According to GFN1-xTB (tight binding), orthorhombic B4N3As (Pmm2) has a N(E) within ~0.4 eV of E_F of 0.000 states/eV per atom.
According to PBEsol, the (110) surface of Ba3Sr (Fm-3m) (3.4 Å film) has a work function of 2.40 eV.
At the PBE level, monoclinic In2Ga2AlAs5 (Cm) shows a formation energy from the elements of -0.32 eV per atom.
According to LDA, MoGeSi (I4mm) has a N(E) within ~0.2 eV of E_F of 0.147 states/eV per atom and an average electron speed at the Fermi level of 4.311 10⁵ m/s.
According to r²SCAN, the orthorhombic nickel monosilicide (110) surface (Pmmn) (4.4 Å thick film) (remark: doubtful) has a N(E) within ~0.2 eV of E_F of 0.325 states/eV per atom.
At the PBEsol level, the (100) facet of argutite (germanium dioxide) (4.4 Å thick film) shows a surface formation energy of 1.02 J/m².
At the r²SCAN level, the rhombohedral Hf2Zr2N3 (11-20) surface (R3m) (6.4 Å thick film) shows a N(E) within ~0.2 eV of E_F of 0.578 states/eV per atom.
According to PET-OMat-S (machine-learned potential), monoclinic In3Ga2Al3P7N (Cm) has a volume per atom of 21.3 Å³ per atom.
At the PBEsol level, Cl substituting for S (site 3 of 3) in Mg4S3Te (P3m1) (16.7% Cl) shows a unit-cell parameter a of 4.164 Å, a length of lattice vector c of 13.75 Å, a ⟨d_NN⟩ (dopant site, 4-fold coordination) of 2.768 Å and a lattice volume change on a per-atom basis of 3.686 %.
At the PBE level, the Se_Cl defect (site 2 of 3) in orthorhombic Cs6Cl5Br (Cmmm) (doped with 10% selenium) shows a total magnetic moment per cell of 1.002 Bohr magnetons and a maximum site-projected spin moment of 0.483 Bohr magnetons.
At the PBEsol level, the v_Ag^0 defect in rhombohedral MgAg (R-3m) (simulation box of 32 atoms) shows a N(E) within ~0.4 eV of E_F of 0.332 states/eV per atom.
At the Stillinger-Weber (force field) level, rhombohedral CdZn4S3Te2 (R3m) shows a volume per atom of 24.2 Å³ per atom.